Simulation summary

| formula | symmetry | case | theory | lowest optical phonon frequency at Γ (imaginary shown as negative) [1/cm] |
|---|---|---|---|---|
| Ru2GeSi | P21 | +0.5% biaxial strain in the (001) plane | PET-OMat-S (machine-learned potential) | 122.0 |
| antiperovskite La3InN | - | - | r2SCAN | 82.04 |
| Pb3HfTi2O9 | Cmmm, orthorhombic | - | MACE-MPA-0 (machine-learned potential) | -179.9 |
| Co2NiSi6 | I4/mmm | -2.4% biaxial strain in the (001) plane | PET-OMat-S (machine-learned potential) | 148.2 |
| AuAg2Sn | Fm-3m, cubic | - | PBE | 71.94 |
| anti-Ruddlesden-Popper Ca4Sb2O | I4/mmm, tetragonal | -2% biaxial strain in the (001) plane | r2SCAN | 36.83 |
| Hf3ZrSe8 | P-42m, tetragonal | - | PBEsol | -27.11 |
| TiTaCSi | R3m | - | SevenNet-0 (machine-learned potential) | 171.0 |